Simulation summary

Formula	Space group	System	experimental value	Method	Elastic-constant Debye temperature TD [K]
NbW2	I4/mmm	-	-	LDA	370.7
SiGe	Imm2	-	-	PBEsol	387.4
TaSiGe2	R-3m	-	-	PBEsol	317.3
CdSr	Pm-3m	-	-	PBE	183.4
α-MoB2	P6/mmm	at 5 GPa	MoB2 (phase not stated) at ambient pressure: Debye temperature 534 K (calorimetric, low temperature, acoustic modes only convention, low-temperature heat capacity)	PBEsol	781.8
β-HGaO2	Pmn21	-	-	PBEsol	720.5
NbZrC	R3m	-	-	PBEsol	329.4
InCsSe2	I4/mcm	-	-	PBEsol	153.8
Ga2PN	P3m1	-	-	PBEsol	451.5
Au3CsSe2	P-3m1	-	-	PBEsol	93.47
BeLiSb	P4/nmm	-	-	PBEsol	295.4
Al3PSb2	I-4m2	-	-	PBEsol	328.2
Al2CuTi	P4/mmm	-	-	r²SCAN	569.5
AlB2N2P	P3m1	-2% biaxial strain in the (0001) plane	-	PBEsol	884.6
WCu2Pt	P4/mmm	-	-	r²SCAN	214.7
Hg2Pt	P4/mmm	-	Debye temperature 167 K (tetragonal, from recoil-free fraction, two-phase HgPt + Hg2Pt sample, 199Hg Mössbauer spectroscopy)	PBEsol	173.5